DFT results

## alpha-quartz silica (No. 154), Au dopant on a Si site, charge -2, spin 1/2, about C1 symmetry, nucleus: O with 1 Si at 1.55 Å and 1 Au at 2.38 Å, 2.38 Å from the atom with the most spin
HSE06 results
isotropic ¹⁷O hyperfine coupling a: -31.2 MHz
axial ¹⁷O hyperfine coupling b (A∥ = a + 2b): -9.88 MHz
quadrupole coupling eQVzz/h of ¹⁷O: -2.71 MHz
field-gradient asymmetry η: 0.88
net spin on the atom (in its Voronoi cell): 0.058 electrons
net s spin on the atom (in its PAW sphere): 0.004 electrons

## polar orthorhombic hafnium oxide (No. 29), C dopant on an O site, charge -1, spin 1/2, on the O site with 4 Hf at a mean 2.18 Å, about C1 symmetry, nucleus: O with 4 Hf at 2.12 to 2.26 Å, 2.53 Å from the atom with the most spin
DD-PBE0 on HSE06 geometries results
remark: the electron may be partly the host's own
isotropic ¹⁷O hyperfine coupling a: -32.7 MHz
axial ¹⁷O hyperfine coupling b (A∥ = a + 2b): -10.4 MHz
quadrupole coupling eQVzz/h of ¹⁷O: -1.12 MHz
net spin on the atom (in its Voronoi cell): 0.067 electrons

## β-gallium oxide, Zn dopant on a Ga site, charge +1, spin 1, on the Ga site with 4 O at a mean 1.84 Å, about Cs symmetry, nucleus: O with 2 Ga at 1.91 to 2.04 Å and 1 Zn at 2.01 Å, with the most spin, mean of 2 alike
PBEsol on HSE06 geometries results
isotropic ¹⁷O hyperfine coupling a: -18.8 MHz
axial ¹⁷O hyperfine coupling b (A∥ = a + 2b): -40.9 MHz
quadrupole coupling eQVzz/h of ¹⁷O: -5.15 MHz
net spin on the atom (in its Voronoi cell): 0.530 electrons

## wurtzite ZnO (P63mc), Cu on Zn's site next to a vacancy of Zn, charge +1, spin 2, about C1 symmetry, nucleus: O with 1 Cu at 1.82 Å and 2 Zn at 1.95 Å, 1.82 Å from the atom with the most spin
HSE06 results
remark: the ground state is unsure; sensitive to the k-mesh
isotropic ¹⁷O hyperfine coupling a: -8.81 MHz
axial ¹⁷O hyperfine coupling b (A∥ = a + 2b): -14.2 MHz
quadrupole coupling eQVzz/h of ¹⁷O: -5.41 MHz
field-gradient asymmetry η: 0.67
net spin on the atom (in its Voronoi cell): 0.412 electrons
net s spin on the atom (in its PAW sphere): 0.007 electrons

## α-alumina (No. 167), O–O complex (Oᵢ–Oᵢ), charge +1, spin 1/2, about C1 symmetry, nucleus: O with 4 Al at 1.84 to 2.05 Å, 2.25 Å from the atom with the most spin
PBEsol on HSE06 geometries results
isotropic ¹⁷O hyperfine coupling a: -20.1 MHz
axial ¹⁷O hyperfine coupling b (A∥ = a + 2b): -18.4 MHz
quadrupole coupling eQVzz/h of ¹⁷O: 1.58 MHz
net spin on the atom (in its Voronoi cell): 0.111 electrons

## bixbyite In2O3 (Ia-3), Fe on In's site, charge +1, spin 2, on the In site with 6 O at a mean 2.19 Å, about C2 symmetry, nucleus: O with 1 Fe at 2.03 Å and 3 In at 2.17 to 2.24 Å, 2.03 Å from the atom with the most spin, mean of 2 alike
PBEsol on HSE06 geometries results
isotropic ¹⁷O hyperfine coupling a: -3.18 MHz
axial ¹⁷O hyperfine coupling b (A∥ = a + 2b): 0.23 MHz
quadrupole coupling eQVzz/h of ¹⁷O: -2.30 MHz
net spin on the atom (in its Voronoi cell): 0.019 electrons

## monoclinic ZrO2 (P21/c), Si on Zr's site, charge -1, spin 1/2, about C1 symmetry, nucleus: O with 1 Si at 1.66 Å and 2 Zr at 2.13 to 2.22 Å, 1.66 Å from the atom with the most spin
DD-PBE0 on HSE06 geometries results
isotropic ¹⁷O hyperfine coupling a: -62.7 MHz
axial ¹⁷O hyperfine coupling b (A∥ = a + 2b): -8.57 MHz
quadrupole coupling eQVzz/h of ¹⁷O: -3.27 MHz
net spin on the atom (in its Voronoi cell): 0.053 electrons

## InGaZnO₄ (IGZO) (No. 10), Ga–vacancy complex (Ga(Zn)–V(Zn)), Ga and Zn ordered in rows, charge 0, spin 1/2, about Cs symmetry, nucleus: O with 1 Zn at 2.02 Å and 3 In at 2.15 to 2.19 Å, 2.71 Å from the atom with the most spin
r²SCAN on HSE06 geometries results
remark: this charge is never the stable one; in a test radical the isotropic part was over 25% off the all-electron value
isotropic ¹⁷O hyperfine coupling a: -3.29 MHz
axial ¹⁷O hyperfine coupling b (A∥ = a + 2b): -11.5 MHz